First-principles data

one Cu atom on free-standing pristine graphene, at 6% biaxial tension, at its final position after adsorption by r2SCAN+rVV10 (remark: this method missed its lab check) → atom–sheet distance, measured from the sheet's mid-plane 1.97 Å
one Ta atom on defect-free freestanding single-layer InSe, transition-state structure for through-plane migration across the sheet by r2SCAN+rVV10 → atom–sheet distance, measured from the sheet's mid-plane 0.65 Å, Bader charge of Ta 0.91 e, Hirshfeld spin moment of Ta 0.51 Bohr magnetons, net spin magnetization 1 Bohr magnetons, shortest Ta–Se distance d_min 2.73 Å, shortest Ta–In distance d_min 2.76 Å
one Sr atom on a perfect, vacancy-free 1H-TaS₂ ML sheet (freestanding), transition-state structure for through-plane migration across the sheet by rev-vdW-DF2 → atom–sheet distance, measured from the sheet's mid-plane 0.56 Å, Bader charge of Sr 1.34 e, Hirshfeld spin moment of Sr 0.00 Bohr magnetons, net spin magnetization 0 Bohr magnetons, shortest Sr–S distance d_min 2.65 Å, shortest Sr–Ta distance d_min 3.21 Å
one Ga atom on free-standing pristine monolayer 1H-WS2, where it lands by r2SCAN+rVV10 (remark: this method missed its lab check) → atom–sheet distance, measured from the sheet's mid-plane 3.45 Å
one Re atom on defect-free freestanding single-layer InSe, at its most stable site by r2SCAN+rVV10 → atom–sheet distance, measured from the sheet's mid-plane 0.00 Å, Bader charge of Re -0.43 e, Hirshfeld spin moment of Re 0.73 Bohr magnetons, net spin magnetization 1 Bohr magnetons, shortest Re–In distance d_min 2.72 Å
Ti adatom on porous free-standing graphene lacking one six-atom ring, the 6 dangling-bond edge atoms each capped by one H, at its final position after adsorption by r2SCAN+rVV10 (remark: this method missed its lab check) → atom–sheet distance, measured from the sheet's mid-plane 1.73 Å
one Al atom on free-standing pristine graphene, at 4% biaxial tension, at its final position after adsorption by r2SCAN+rVV10 (remark: this method missed its lab check) → atom–sheet distance, measured from the sheet's mid-plane 2.10 Å
Rh adatom on freestanding h-BN monolayer with one B vacancy and 3 O substituents on its rim, at its final position after adsorption by r2SCAN+rVV10 (remark: this method missed its lab check) → atom–sheet distance, measured from the sheet's mid-plane 1.72 Å